- NbTi3C2 (R-3m), dilute N impurity: r2SCAN meta-GGA solution energy of N on the C site -4.22 eV, solution energy of N on the C site at saturation 0.14 eV, N_C defect relaxation volume ΔV_rel -1.4 Å³